Calculated properties

According to r2SCAN, Ag$_{2}$SrGe$_{2}$ (I4/mmm) (remark: not checked against measurements) has a PDOS_Sr-s(E$_{F}$)/ΣPDOS(E$_{F}$) of 2 %, a Sr p contribution to the projected density of states at the Fermi level of 1 %, a Sr d-state weight in the summed PDOS at E$_{F}$ of 7 %, a PDOS_Ag-s(E$_{F}$)/ΣPDOS(E$_{F}$) of 4 %, an Ag p contribution to the projected density of states at the Fermi level of 5 % and an Ag d-state weight in the summed PDOS at E$_{F}$ of 11 %.
At the r2SCAN level, CaPt2Ge2 (P4/nmm) (remark: not checked against measurements; the lattice has imaginary phonons at 295 K in one or more functionals) shows a PDOS_Ca-s(E$_{F}$)/ΣPDOS(E$_{F}$) of 1 %, a Ca p contribution to the projected density of states at the Fermi level of 1 %, a Ca d-state weight in the summed PDOS at E$_{F}$ of 7 %, a PDOS_Pt-s(E$_{F}$)/ΣPDOS(E$_{F}$) of 4 %, a Pt p contribution to the projected density of states at the Fermi level of 5 % and a Pt d-state weight in the summed PDOS at E$_{F}$ of 34 %.
According to r2SCAN, LuPdAl (P-62m) (remark: not checked against measurements; the lattice has imaginary phonons at 295 K in one or more functionals) has a PDOS_Al-s(E$_{F}$)/ΣPDOS(E$_{F}$) of 2 % and an Al p contribution to the projected density of states at the Fermi level of 32 %.
According to r2SCAN, Ga$_{2}$RuLi (Fm$\bar{3}$m) (remark: not checked against measurements) has a PDOS_Li-s(E$_{F}$)/ΣPDOS(E$_{F}$) of 1 %, a Li p contribution to the projected density of states at the Fermi level of 1 %, a PDOS_Ru-s(E$_{F}$)/ΣPDOS(E$_{F}$) of 3 %, a Ru p contribution to the projected density of states at the Fermi level of 2 %, a Ru d-state weight in the summed PDOS at E$_{F}$ of 53 % and a PDOS_Ga-s(E$_{F}$)/ΣPDOS(E$_{F}$) of 5 %.
At the r2SCAN level, PdLi$_{2}$ (P6/mmm) (remark: not checked against measurements; the lattice has imaginary phonons at 295 K in one or more functionals) shows a PDOS_Li-s(E$_{F}$)/ΣPDOS(E$_{F}$) of 48 %, a Li p contribution to the projected density of states at the Fermi level of 6 %, a PDOS_Pd-s(E$_{F}$)/ΣPDOS(E$_{F}$) of 17 %, a Pd p contribution to the projected density of states at the Fermi level of 5 % and a Pd d-state weight in the summed PDOS at E$_{F}$ of 25 %.
At the r2SCAN level, B2 CdAg (remark: not checked against measurements; the lattice has imaginary phonons at 295 K in one or more functionals) shows a PDOS_Ag-s(E$_{F}$)/ΣPDOS(E$_{F}$) of 21 %, an Ag p contribution to the projected density of states at the Fermi level of 24 %, an Ag d-state weight in the summed PDOS at E$_{F}$ of 7 %, a PDOS_Cd-s(E$_{F}$)/ΣPDOS(E$_{F}$) of 19 %, a Cd p contribution to the projected density of states at the Fermi level of 28 % and a Cd d-state weight in the summed PDOS at E$_{F}$ of 1 %.
At the r2SCAN level, V (Im$\bar{3}$m) (remark: not checked against measurements) shows a PDOS_V-s(E$_{F}$)/ΣPDOS(E$_{F}$) of 8 %, a V p contribution to the projected density of states at the Fermi level of 5 % and a V d-state weight in the summed PDOS at E$_{F}$ of 87 %.
According to r2SCAN, B2 ScCu (Pm-3m) (remark: not checked against measurements) has a PDOS_Sc-s(E$_{F}$)/ΣPDOS(E$_{F}$) of 4 %, a Sc p contribution to the projected density of states at the Fermi level of 8 %, a Sc d-state weight in the summed PDOS at E$_{F}$ of 59 %, a PDOS_Cu-s(E$_{F}$)/ΣPDOS(E$_{F}$) of 3 %, a Cu p contribution to the projected density of states at the Fermi level of 16 % and a Cu d-state weight in the summed PDOS at E$_{F}$ of 9 %.